| compound | system | functional | remark | calculated mean energy of the lowest majority-spin impurity band in the gap (above the valence band edge) [eV] | calculated bottom of the lowest majority-spin impurity band in the gap (above the valence band edge) [eV] | calculated top of the lowest majority-spin impurity band in the gap (above the valence band edge) [eV] | occupancy of the lowest majority-spin impurity band in the band gap [%] | share on In of the lowest majority-spin impurity band in the gap [%] | share on In's neighbors of the lowest majority-spin impurity band in the gap [%] |
|---|---|---|---|---|---|---|---|---|---|
| 3C-SiC crystal (F-43m) with 1.5×10²¹ indium atoms per cubic centimeter incorporated on 3.12% of its carbon sites | periodic dopants in charge state q = 0, undoped lattice parameters from r2SCAN, w/o SOC | HSE06 on r2SCAN geometries | not checked against measurements | 1.23 | 1.23 | 1.93 | 100 | 32 | 28 |